We ran CCSD(T)//ωB97X-D3(BJ) on the gas-phase dissociative ionization e⁻ + InMe2(SiH3) → InMe2 + SiH3⁺ + 2 e⁻ (remark: not checked against measurements) and found that its 0 K thermochemical limit for the reaction is 10.76 eV. When dissociative electron attachment to gas-phase GaH(OH)2 yielding H⁻ and Ga(OH)2 is calculated with r2SCAN-D4//ωB97X-D3(BJ) (remark: not checked against measurements), the 0 K thermochemical limit for the reaction is 2.56 eV. When the gas-phase dissociative ionization e⁻ + Ir(cod) → Ir + cod⁺ + 2 e⁻ (cod: 1,5-cyclooctadiene) is calculated with B2GP-PLYP-D3(BJ)//ωB97X-D3(BJ) (remark: not checked against measurements; includes a large, rough spin-orbit shift), the 0 K thermochemical limit for the reaction is 12.04 eV. When the gas-phase dissociative ionization e⁻ + ZnEtI → ZnI + C2H5⁺ + 2 e⁻ is calculated with r2SCAN-D4//ωB97X-D3(BJ) (remark: not checked against measurements), the 0 K thermochemical limit for the reaction is 10.88 eV. We ran PBE0-D3(BJ)//ωB97X-D3(BJ) on the IrI2⁺ + O + 2e⁻ channel in electron ionization of gaseous IrOI2 (remark: not checked against measurements; a ground state's spin is unsure) and found that its 0 K thermochemical limit for the reaction is 13.30 eV. We ran ωB97M-V//ωB97X-D3(BJ) on the reaction HfCl4(thf)(g) + e⁻ → HfCl3(thf)(g) + Cl⁻(g) (thf: tetrahydrofuran) (remark: not checked against measurements) and found that its 0 K thermochemical limit for the reaction is 1.59 eV. We ran r2SCAN-D4//ωB97X-D3(BJ) on the gas-phase dissociative ionization e⁻ + IrCp(C2Me2)(CO) → IrCp(C2Me2)⁺ + CO + 2 e⁻ (C2Me2: 2-butyne) (remark: not checked against measurements) and found that its 0 K thermochemical limit for the reaction is 8.41 eV. We ran ωB97M-V//ωB97X-D3(BJ) on the dissociative attachment of a free electron to AlF2I (gas phase, products AlFI⁻ and F) (remark: not checked against measurements) and found that its 0 K thermochemical limit for the reaction is 4.03 eV. When the gas-phase ion-pair process e⁻ + HfCl2(OH) → HfCl2⁺ + OH⁻ + e⁻ is calculated with ωB97M-V//ωB97X-D3(BJ) (remark: not checked against measurements), the 0 K thermochemical limit for the reaction is 11.50 eV. When the gas-phase dissociative electron attachment e⁻ + Mo(O2CH)2 → Mo(O2CH)⁻ + O2CH is calculated with r2SCAN-D4//ωB97X-D3(BJ) (remark: not checked against measurements; a ground state's spin is unsure), the 0 K thermochemical limit for the reaction is 4.06 eV. We ran PBE0-D3(BJ)//ωB97X-D3(BJ) on the gas-phase dissociative ionization e⁻ + Al(OMe) → Al⁺ + OCH3 + 2 e⁻ (remark: not checked against measurements) and found that its 0 K thermochemical limit for the reaction is 10.87 eV. When the gas-phase dissociative electron attachment e⁻ + InMe3(PMe3) → InMe3⁻ + PMe3 is calculated with PBE0-D3(BJ)//ωB97X-D3(BJ) (remark: not checked against measurements), the 0 K thermochemical limit for the reaction is 0.54 eV. When the gas-phase EI fragmentation pathway CoCl2(OH) + e⁻ → CoCl(OH) + Cl⁺ + 2e⁻ is calculated with CCSD(T)//ωB97X-D3(BJ) (remark: not checked against measurements), the 0 K thermochemical limit for the reaction is 14.95 eV. When the gas-phase dissociative ionization e⁻ + MoO2ClI → MoOClI⁺ + O + 2 e⁻ is calculated with CCSD(T)//ωB97X-D3(BJ) (remark: not checked against measurements; some of this molecule's thresholds have a large triples correction), the 0 K thermochemical limit for the reaction is 14.97 eV. We ran PBE0-D3(BJ)//ωB97X-D3(BJ) on the gas-phase dissociative ionization e⁻ + guan → (CH3)2CHNCNCH(CH3)2⁺ + NMe2 + 2 e⁻ (parent molecule: the neutral radical of the N,N'-diisopropyl-2-dimethylamidoguanidinato ligand) (remark: not checked against measurements) and found that its 0 K thermochemical limit for the reaction is 8.95 eV. When the Pd(OH)⁺ + O + 2e⁻ channel in electron ionization of gaseous PdO(OH) is calculated with ωB97M-V//ωB97X-D3(BJ) (remark: not checked against measurements; unsure, as CCSD(T) disagrees), the 0 K thermochemical limit for the reaction is 11.45 eV.